Calculated properties

Task: estimate the DFT (PBE) result for Cd2SnCuO4 in P4mm, #99.
Answer: lowest optical phonon frequency at Γ (imaginary shown as negative) -54.32 cm-1

In the lab, unstrained ZrO2 (phase not stated) shows an electronic permittivity of 4.8 (refractive index squared) and a refractive index of 2.1 (at 633 nm).
Task: estimate the DFT (PBE) result for ferroelectric orthorhombic ZrO2 (-0.8% uniaxial strain along [001]).
Answer: lowest optical phonon frequency at Γ (imaginary shown as negative) 118.8 cm-1, mean electronic dielectric constant ε∞ 5.458 and polarization-averaged long-wavelength refractive index 2.336

Task: estimate the DFT (PBEsol) result for TiPtSi in Pnma, #62 (-4.5% biaxial strain in the (001) plane).
Answer: lowest optical phonon frequency at Γ (imaginary shown as negative) 90.23 cm-1

Q: What does MACE-MPA-0 (machine-learned potential) give for Cu2MnHfS4 in I-42m, #121 (remark: not the ground state)?
A: The lowest optical phonon frequency at Γ (imaginary shown as negative) is 55.32 cm-1.

Q: What does DFT (PBEsol) give for ZrSi5Ge6 in C2, #5?
A: The lowest optical phonon frequency at Γ (imaginary shown as negative) is 38.66 cm-1.

Q: What does DFT (r2SCAN) give for rutile TiO2 (-0.75% biaxial strain in the (001) plane)?
A: The lowest optical phonon frequency at Γ (imaginary shown as negative) is 104.6 cm-1.

Q: What does DFT (r2SCAN) give for Cd3HgZnTe5 in Cm, #8?
A: The lowest optical phonon frequency at Γ (imaginary shown as negative) is 22.10 cm-1.

Q: What does PBE+D3(BJ) give for corderoite (Hg3S2Cl2) (at 2 GPa)?
A: The lowest optical phonon frequency at Γ (imaginary shown as negative) is 35.31 cm-1.

Task: estimate the EAM (force field) result for Ta3W4Ag in Pm.
Answer: lowest optical phonon frequency at Γ (imaginary shown as negative) 62.54 cm-1

Q: What does DFT (PBE) give for Ge2Si in Fm-3m, #225?
A: The lowest optical phonon frequency at Γ (imaginary shown as negative) is 126.5 cm-1.

Task: estimate the r2SCAN+D3(BJ) result for ScSbSe2Te in R3m.
Answer: lowest optical phonon frequency at Γ (imaginary shown as negative) 48.68 cm-1

Q: What does DFT (PBEsol) give for HfGeSiN4 in Cm, #8?
A: The lowest optical phonon frequency at Γ (imaginary shown as negative) is 45.32 cm-1.

Q: What does PET-MAD-S 1.6 (machine-learned potential) give for NaLiNb2O4 in P-3m1?
A: The lowest optical phonon frequency at Γ (imaginary shown as negative) is 71.57 cm-1.

Q: What does SevenNet-0 (machine-learned potential) give for Cs3PBr6 in Fm-3m, #225?
A: The lowest optical phonon frequency at Γ (imaginary shown as negative) is -29.11 cm-1.

Q: What does DFT (PBEsol) give for SiGe in P3m1 (-0.75% biaxial strain in the (0001) plane)?
A: The lowest optical phonon frequency at Γ (imaginary shown as negative) is 68.86 cm-1.

Task: estimate the PET-OMAD-S+D3(BJ) (machine-learned potential) result for ZnGeN2 in R3m, #160 (on the lattice of ZnSiN2).
Answer: lowest optical phonon frequency at Γ (imaginary shown as negative) 85.20 cm-1